First-principles data

Mo(110) surface with a 1/2 ML (2×1) oxygen overlayer in threefold sites, surface Mo atom (bonded to 2 O and 10 Mo, and to O of the adsorbate; 1.1 Å below the adsorbate-free surface's top heavy atom) beside the adsorbed product of the step MoO2Cl2 → MoO2Cl* + Cl*, θ = 0.89 nm⁻²; r²SCAN ΔSCF on r²SCAN+rVV10 geometries (remark: its lab check passed, but had no case like this; the product may have lower forms); Mo 3d5/2 core-level binding energy relative to E<sub>F</sub> (calibrated against one experimental peak) 228.42 eV; Mo 3d5/2 CLS relative to the substrate component 0.53 eV; initial-state part of BE(Mo 3d5/2) − BE(substrate Mo 3d5/2) 0.60 eV; Mo 3d5/2 XPS shift due to final-state effects, measured from the substrate's own peak -0.07 eV